DFT results

Crystal, Symmetry, System, Theory, Result
Sn2S3Te, -, "Nb substituting for Sn (next to 4 S and 2 Te) in a sheet, 1 in 12", HSE06, calculated largest gap near EF 0.803 eV; calculated highest occupied to lowest unoccupied eigenvalue gap 0.000 eV
Ni2Ge, "P-62m, hexagonal", "neutral Ge-on-Ni antisite (GeNi) (13-fold site), cell size N_atoms = 27", HSE06, electronic density of states near the Fermi level (within about 0.4 eV) 0.200 states/eV per atom
La2Rh2Zn, C2/c, "(001) surface, 3.8 Å film", PBEsol+DMFT, highest long-lived on-site d-electron moment in the paramagnetic (PM) phase 0.025 Bohr magnetons; largest instantaneous d-shell magnetic moment 1.148 Bohr magnetons; ratio of the quasiparticle effective mass to the band mass 1.023
ordered Pb4CdTe1.5S0.5Se3, "Pm, monoclinic", -, PBEsol, average volume per atom 28.4 Å3/atom
ordered Hg0.4Zn0.6S0.8Se0.2, "Cm, monoclinic", -, Stillinger-Weber (force field), average volume per atom 22.5 Å3/atom
Ag2Ta3, "I4/mmm, tetragonal", -, PET-MAD-S 1.6 (machine-learned potential), frequency of the lowest Γ-point optical mode (negative values denote imaginary frequencies) 92.56 cm⁻¹
Zr3Ni2Ge4, "C2/m, monoclinic", -, PBEsol, electronic density of states near the Fermi level (within about 0.4 eV) 0.498 states/eV per atom
Cu2CdSnTe4, I-42m, "Mg substituting for Cu, 1 in 8", PET-OMat-S (machine-learned potential), energy of substitution -1.09 eV